Computed values

Crystal  Symmetry  System  Theory  Remark  Result
Si$_3$N$_4$(0001) (β phase) covered by NH$_2$ at 6.0 per nm² and NH at 6.0 per nm²  -  etch step (*N)2(*NH)Si(NH2) + HF(g) → (*N)2SiF(NH2)···*NH2 (HF adding across the Si-N back bond (to *NH), with a neighbouring group of the surface as the proton's relay), simulation cell with a 1.50 nm² cross-section parallel to the surface  ωB97M-V//r²SCAN+rVV10 with a CCSD(T) cluster correction  not checked against measurements  adsorption energy before reaction (negative if bound) -0.64 eV; reaction energy ΔE$_r$ from the isolated reactants to the product 0.41 eV
aqueous cleavage of the Si-N bond of Si(NH2)3-NH2 (a cluster model of silicon nitride) by water (helped by acetic acid)  -  with 3 extra explicit water molecules and 1 M etchant, via an associative route  r²SCAN-D4/SMD//B3LYP-D4  this method missed its lab check; ωB97M-V's Si-N barriers are far below those from measured etch rates  Gibbs free energy barrier at 25 °C (largest rise from the reactants or any preceding minimum) 37.1 kJ/mol; log10(k$_{Eyring}$/s⁻¹) per bond at 25 °C with 1 mol/L etchant 6.3
gaseous CuHCl  -  name: chlorohydridocopper  r²SCAN-D4//ωB97X-D3(BJ)  not checked against measurements  VIE 10.66 eV; adiabatic ionization energy (rearranged cation) 7.78 eV
wurtzite-structure GaN with 33.3% of its cation sites occupied by Gd  -  (0001) film, +3% biaxial strain, one Ga$_{32}$Gd$_{16}$N$_{48}$ SQS, single-domain  r²SCAN+rVV10  -  clamped-ion piezoelectric coefficient e33 -0.70 C/m²; ion-relaxation contribution to e33 2.71 C/m²; elastic stiffness coefficient C33, clamped-ion contribution 318 GPa
the reaction Rh(CH2CHCH2)3* + H* → Rh(CH2CHCH2)2* + CH3CHCH2* on Rh(111) precovered with 5.1 H per nm²  -  1.57 nm² cell  rev-vdW-DF2  this method missed its lab check on clean surfaces' barriers; a lower path, on which other bonds change too, may exist; only an estimate, as no saddle converged  E$_a$ relative to separately adsorbed reactants 0.52 eV
zinc-blende AlAs  F-43m  Sr on Al's site  HSE06  -  nearest-neighbour distance d$_{NN}$ of Sr (neighbour: As), charge +1 2.92 angstrom; Sr dopant offset from the lattice site at q = +1 1.13 angstrom; nearest-neighbour distance d$_{NN}$ of Sr (neighbour: As), charge 0 2.82 angstrom; Sr dopant offset from the lattice site at q = 0 0.89 angstrom; nearest-neighbour distance d$_{NN}$ of Sr (neighbour: As), charge -1 2.78 angstrom; Sr dopant offset from the lattice site at q = -1 0.42 angstrom
CH4 adsorbed on Co/Si-terminated CoSi(100)  -  -  detailed balance with unit sticking on r²SCAN+rVV10//rev-vdW-DF2  the same calculation in rev-vdW-DF2 missed its lab check on binding energies; the slab's lower magnetic state isn't used  log10 k$_{des}$ (s⁻¹) at 200 °C 10.7; log10 k$_{des}$ (s⁻¹) at 300 °C 11.1; log10 k$_{des}$ (s⁻¹) at 400 °C 11.3
hydroxylated m-ZrO$_2$(-111), bridging OH coverage 4.5 nm⁻²  -  reaction [C6H6N]* + Hf(NMe2)4 → NMe2* + [C6H6N]Hf(NMe2)3* (Hf(NMe2)4 = tetrakis(dimethylamido)hafnium) at a full inhibitor layer of aniline (bound by aniline + OH* → C6H6N* + H2O; 2.3 per nm²), at a gas pressure of 10 Pa, in a 1.33 nm² simulation cell  transition-state theory on r²SCAN+rVV10  not checked against measurements; from a constrained structure, not a true saddle; the top may be a constrained point on the way into the layer; with estimated vibrations  log10 of the forward prefactor in s⁻¹ at 250 °C, with the adsorbed state as the initial state 7.1; common logarithm of the forward reaction rate coefficient (per second, from the adsorbed state) at 250 °C 2.8
gaseous FeO(OH)2  -  name: dihydroxooxoiron  PBE0-D3(BJ)//ωB97X-D3(BJ)  not checked against measurements; the double hybrid and the other functionals disagree  EA_ad 2.59 eV
the Σ13 (320)[001] symmetric tilt grain boundary in rutile TiO2  -  -  r²SCAN  not checked against measurements; may depend on the cell's size  W$_{sep}$ 0.60 J m-2
TiN (100), bare  -  tris(dimethylamino)(methyl)silane adsorbed, cell footprint 1.16 nm²  transition-state theory on r²SCAN+rVV10  not checked against measurements  Arrhenius E$_{des}$ for intact molecular desorption at 250 °C 1.19 eV; log10 of the pre-exponential factor for molecular desorption in s⁻¹ at 250 °C 21.2; log10 of the molecular desorption rate constant in s⁻¹ at 150 °C 7.0; log10 of the molecular desorption rate constant in s⁻¹ at 250 °C 9.8; log10 of the molecular desorption rate constant in s⁻¹ at 350 °C 11.6; log10 of the molecular desorption rate constant in s⁻¹ at 450 °C 12.9
N$_2$O(ads) on Ir(111)  -  -  detailed balance with unit sticking on r²SCAN+rVV10//rev-vdW-DF2  the same calculation in rev-vdW-DF2 missed its lab check on binding energies  log10 k$_{des}$ (s⁻¹) at 200 °C 8.5; log10 k$_{des}$ (s⁻¹) at 300 °C 9.8; log10 k$_{des}$ (s⁻¹) at 400 °C 10.7
amorphous In-Ga oxide (In:Ga = 1:1)  -  metal with a share of the trapped electrons at an O vacancy holding one H (charge -1; with two electrons trapped on metals)  LAK ΔSCF on r²SCAN geometries  not checked against measurements; a learned potential made the glass; without the cell's charged background, about 0.2 eV higher per unit of positive charge; some sites may ionize in a larger cell; most sites are probably less stable than at charge +1  In 3d BE shift vs. the defect-free film's In mean (average of the 4 sites with 4 O as bonded neighbors) -0.70 eV; In 3d BE shift vs. the defect-free film's In mean (average of the 4 sites with 5 O as bonded neighbors) -0.48 eV
low-density non-crystalline InGaZnO$_4$ (mass density 4.75 g/cm³)  -  Ga atom (bonded to 4 O; 3.94 Å from the defect) at an O vacancy holding two H (charge 0; as two H on metals; the missing O was bonded to 1 Ga and 2 Zn; nearest metals Ga at 1.8 Å, Zn at 2.0 Å, Zn at 2.8 Å, In at 2.9 Å and Ga at 3.7 Å)  LAK on r²SCAN geometries  such values missed their lab check; a learned potential made the glass  ⁷¹Ga quadrupole coupling constant (C_Q) 29.7 MHz
aqueous-phase scission of the molybdenum–oxygen bond in MoO$_2$(OH)-OMoO$_2$OH (a molecular model for MoO$_3$) by H$_3$PO$_4$  -  3 additional explicit water molecules, 1 M etchant, pathway in which the metal first binds the incoming group  PBE0-D3(BJ)/SMD//B3LYP-D4  this method missed its lab check; the metal has fewer neighbors than in many solids, so may react far more easily than its film; the metal may hold too few waters; ωB97M-V's barriers on metals are below measured ones; forms with a further bridge, which can be much lower, were left out  Gibbs free energy barrier at 25 °C (largest rise from the reactants or any preceding minimum) 28.5 kJ/mol; log10(k$_{Eyring}$/s⁻¹) per bond at 25 °C with 1 mol/L etchant 7.8
Pt in place of one Si atom in the top plane of the Ni/Si-terminated NiSi(010) surface  -  axes b < a < c  rev-vdW-DF2  -  Δz of Pt from the topmost clean-surface atoms (positive outward) 0.24 angstrom; shift of Pt from its lattice site 0.47 angstrom; closest platinum–nickel contact distance 2.57 angstrom; closest platinum–silicon contact distance 2.57 angstrom; atoms-in-molecules (AIM) charge of platinum -0.64 e; maximum host-atom displacement Δr$_{max}$ 0.44 angstrom
planar-constrained hexagonal h-GaN with 16.7% of the cations replaced by Mg and 16.7% by Ti  -  unstressed, disorder represented by a single Ga$_{32}$Mg$_8$Ti$_8$N$_{48}$ quasirandom cell  r²SCAN  not checked against measurements  lattice constant a 3.383 angstrom; c-axis length 4.528 angstrom
gas-phase dissociative electron attachment e⁻ + SiH3(SMe) → SiH3⁻ + SMe  -  -  ωB97M-V//ωB97X-D3(BJ)  not checked against measurements  thermodynamic threshold energy at 0 K 2.16 eV
orthorhombic Hf0.5Zr0.5O2 between TiN(111) electrodes with 5.6 more O per nm²  -  O atom (bonded to 3 Ti at 2.10 to 2.40 Å and 2 Zr at 2.17 to 2.32 Å; 2.9 Å from the defect's centre; 1.5 Å outside the electrode's outer plane that the polarization points away from) at F on O's site (1.3 Å outside the electrode's outer plane that the polarization points away from) in a stack  r²SCAN ΔSCF  atoms' shifts narrowly missed their lab check; one small model of the interface; the oxide has a head-to-head domain wall; the shift's zero is unsure by a few tenths of an eV  core-level O 1s binding-energy shift (relative to the mean line 3 to 5.5 Å from the metal in the orthorhombic Hf0.5Zr0.5O2 without the defect) -0.33 eV
3C-SiC  F-43m  Al on Si's site, in its lowest form at each charge  DD-r²SCAN  not checked against measurements  algebraically smallest eigenvalue of P$_{ij}$, the elastic dipole tensor, in the 0 charge state (positive if the crystal expands) 0.8 eV; second-largest principal component of the elastic dipole tensor for charge state 0 (positive if the defect expands the lattice) 7.7 eV; largest eigenvalue of the defect force-dipole tensor at charge 0 (positive when the defect expands the lattice) 7.7 eV
gaseous PF4  -  name: phosphorus tetrafluoride  ωB97M-V//ωB97X-D3(BJ)  not checked against measurements  VIE 10.61 eV; AIE 7.56 eV; VEA 1.68 eV; EA_ad 3.13 eV; anion vertical electron detachment energy (VEDE) 4.36 eV
the reaction AlH2(acac)* → AlH(acac)* + H* on Cu(111)  -  acac: acetylacetonate  harmonic transition-state theory on r²SCAN+rVV10//rev-vdW-DF2  the same calculation in rev-vdW-DF2 missed its lab check on barriers; the saddle is mainly another motion than the bond's breaking; further bonds break past the saddle  log10 of the forward rate constant in s⁻¹ at 200 °C 12.2; log10 of the forward rate constant in s⁻¹ at 300 °C 12.5; log10 of the forward rate constant in s⁻¹ at 400 °C 12.6; base-10 logarithm of the per-site reverse rate constant in s⁻¹ at 300 °C and unit coverages 10.1; log10 of the reactive sticking probability at 300 °C 0.0
Rh_3 cluster on the clean MgO(100) surface  -  minimum-energy surface-parallel geometry  r²SCAN+rVV10  -  r$_{min}$(Rh-Rh) within the cluster 2.43 angstrom; shortest adsorbate–O(surface) distance 2.20 angstrom; Σq_Bader over the cluster atoms -0.43 e; Hirshfeld-partitioned net spin moment on the supported cluster 4.9 μ_B; E$_{adh}$, frozen free-cluster reference (positive = bound) 3.05 eV
c-Si  -  Al$_\text{Si}$-Au$_\text{Si}$, spin-polarized, total moment 1 μB at charge state -1 and 0 μB at charge state -2  HSE06  such barriers missed their lab check, and real ones can be far lower  classical electron trapping barrier from configuration-coordinate potential energy curves, defect charge -1 before capture 0.00 eV; ΔE$_b$ for e⁻ capture (Marcus), initial charge state -1 0.00 eV; nonradiative hole capture barrier in the Marcus approximation, charge state -2 before capture 1.38 eV
cubic O$_3$Sc$_2$  #206  F$_\text{O}$-H$_\text{i}$, in the q = 0 charge state  r²SCAN  -  average Bader charge of 2 Sc atoms 3.6 Å from the defect center 2.08 e; Bader atomic charge at a single Sc site (distance to defect centre: 3.7 Å) 2.07 e; Bader atomic charge at a single Sc site (distance to defect centre: 3.8 Å) 2.06 e; Bader atomic charge at a single O site (distance to defect centre: 4.0 Å) -1.37 e; Bader atomic charge at a single O site (distance to defect centre: 4.1 Å) -1.37 e; average Bader charge of 2 O atoms 4.2 Å from the defect center -1.38 e
Ru(0001) with a quarter monolayer of atomic oxygen adsorbed at hcp hollows in a (2×2) arrangement  -  C atom (bonded to H, 2 C and Ru, and to Ru of the surface) of intact adsorbed Ru(EtCp)2, adsorbed at an areal density of 0.99/nm²  RPBE ΔSCF on r²SCAN+rVV10 geometries  its lab check passed, but had no case like this  C 1s core-level binding energy (CLBE, Fermi-level reference, aligned to one measured peak) 284.50 eV
α-cristobalite SiO$_2$(101) surface with 4.9 single silanol groups per nm²  -  gain peak (mostly the antisymmetric Si-O stretch of O bonded to two Si) in the infrared difference spectrum (after less before, reacting groups only, field normal to the surface, 20 cm-1 line width) of the step O-H* + Si(nPr)Cl3 → O-SiCl3* + C3H8, cell covering 1.6 square nanometres  r²SCAN+rVV10  such values missed their lab check in r2SCAN+rVV10; the product may have lower forms  vibrational frequency in the harmonic approximation 1125 cm⁻¹
the gas-phase reaction HfCl(OiPr)3 → Hf(OiPr)3 + Cl  -  -  PBE0-D3(BJ)  -  Hf-Cl bond distance to the departing ligand in the reactant complex 2.375 angstrom; Wiberg-Mayer bond order to the leaving group (total) 0.87; relaxed force constant (1/compliance constant) of the scissile bond 210 N/m; q$_{Bader}$(leaving ligand) in the reactant -0.70 e; D$_e$ to unrelaxed fragments 541 kJ/mol
alpha-Al$_2$O$_3$  #167  O$_\text{i}$, minimum-energy configuration at every charge state  HSE06  it may have changed its form; not checked against measurements  Fermi level above E$_V$ at which the stable charge state changes between 0 and -2, with -2% biaxial strain in the (001) plane 4.405 eV
CaCdPd  #62  at the r2SCAN equilibrium geometry, lattice constants ordered b < a < c  r²SCAN + Boltzmann transport with a constant mean free path  this method missed its lab check  apparent carrier concentration from the magnitude of the mean Hall coefficient at 295 K 3.78 ×10²² cm⁻³; Hall mobility at 295 K normalized to a 1 nm mean free path 1.06 cm2/V·s
Mo(110) (clean surface)  -  reaction Mo(NtBu)2(NMe2)2 → Mo(NtBu)2(NMe2)* + NMe2* (Mo(NtBu)2(NMe2)2 = bis(tert-butylimido)bis(dimethylamido)molybdenum) at a full inhibitor layer of butylphosphonic acid (bound by BuPO3H2 → PC4H10O3* + ½ H2; 5.9 per nm²), less one molecule per cell,, at a gas pressure of 10 Pa, in a 1.54 nm² simulation cell  transition-state theory on r²SCAN+rVV10  not checked against measurements; a surface atom is drawn up, over an unknown barrier; from a constrained structure, not a true saddle; its electronic state is in doubt; the inhibitors move aside, over an unknown barrier; the reference layer relaxed to a lower form; the top may be a constrained point on the way into the layer; with estimated vibrations  log10 of the forward prefactor in s⁻¹ at 250 °C, with the adsorbed state as the initial state 9.5; common logarithm of the forward reaction rate coefficient (per second, from the adsorbed state) at 250 °C -72.8
ferroelectric Pca2_1 Hf$_{0.5}$Zr$_{0.5}$O$_2$(001) film sandwiched between W(110) electrodes under short-circuit conditions  -  film thickness 8 cation layers, ordered cations, bcc W constrained to the film's in-plane lattice, abrupt junctions, one domain, P vs. cubic fluorite, O inserted at the top interface at 1/2 per cation of the last plane  r²SCAN+rVV10  not checked against measurements; such voltages were far off in lab checks, mostly with the wrong sign  V$_{bi}$ at D = 0 (top electron barrier minus bottom) -0.16 V